Computed values

We ran DFT (PBEsol) on BaRh₃Ge₂ (space group Imma) and found that its mass per unit volume is 9.22 g cm⁻³, its energy relative to competing phases is -53 meV atom⁻¹ and its total density of states (TDOS) at E_F is 0.32 per eV per atom.

We ran r2SCAN meta-GGA on Ca₂WO₅ (space group P2₁/c) and found that its mass per unit volume is 5.56 g cm⁻³, its energy relative to competing phases is 41 meV atom⁻¹ and its cohesive energy E_c is 6.25 eV per atom.

We ran r2SCAN meta-GGA on ZrPd₆Bi (space group P4/mmm) and found that its mass per unit volume is 11.72 g cm⁻³, its energy relative to competing phases is 15 meV atom⁻¹, its cohesive energy E_c is 4.60 eV per atom and its total density of states (TDOS) at E_F is 0.41 per eV per atom.

When TiGa₃ (space group Pm3̄m) is calculated with r2SCAN meta-GGA, the mass per unit volume is 6.92 g cm⁻³, the energy relative to competing phases is 72 meV atom⁻¹, the cohesive energy E_c is 3.63 eV per atom and the total density of states (TDOS) at E_F is 0.56 per eV per atom.

We ran r2SCAN+rVV10 on Y₆GaSe₅ (space group C2/m) and found that its mass per unit volume is 5.72 g cm⁻³, its energy relative to competing phases is -5 meV atom⁻¹, its cohesive energy E_c is 5.44 eV per atom and its total density of states (TDOS) at E_F is 0.35 per eV per atom.

We ran r2SCAN+rVV10 on Ta₆Nb (space group R3̄) and found that its mass per unit volume is 15.63 g cm⁻³, its energy relative to competing phases is 5 meV atom⁻¹, its cohesive energy E_c is 8.12 eV per atom and its total density of states (TDOS) at E_F is 1.23 per eV per atom.

When Y2NiGaSn5 (space group Amm2) is calculated with DFT (PBEsol), the mass per unit volume is 7.19 g cm⁻³, the energy relative to competing phases is 57 meV atom⁻¹ and the total density of states (TDOS) at E_F is 0.39 per eV per atom.

In the lab, ZrMo2O8 (phase not stated) shows a density of 3.9 g/cm³. We ran optB86b-vdW on zirconium molybdate (ZrMo₂O₈) (space group C2/m) and found that its mass per unit volume is 4.19 g cm⁻³ and its energy relative to competing phases is 20 meV atom⁻¹.

When Cu₂CdSn₃S₈ (space group R3̄m) is calculated with r2SCAN+rVV10, the mass per unit volume is 4.71 g cm⁻³, the energy relative to competing phases is -9 meV atom⁻¹ and the cohesive energy E_c is 3.72 eV per atom.

When In₂₄CrSi₁₁S₃₆ (space group P1) is calculated with r2SCAN+rVV10, the mass per unit volume is 3.96 g cm⁻³, the energy relative to competing phases is 105 meV atom⁻¹ and the cohesive energy E_c is 3.78 eV per atom.

When Zr₂CoCuGe₂ (space group P3m1) is calculated with r2SCAN+rVV10, the mass per unit volume is 7.84 g cm⁻³, the energy relative to competing phases is 14 meV atom⁻¹, the cohesive energy E_c is 5.54 eV per atom and the total density of states (TDOS) at E_F is 0.11 per eV per atom.

When Mg11Zn24GeO36 (space group Fmm2) is calculated with r2SCANh, the mass per unit volume is 4.85 g cm⁻³ and the energy relative to competing phases is 79 meV atom⁻¹.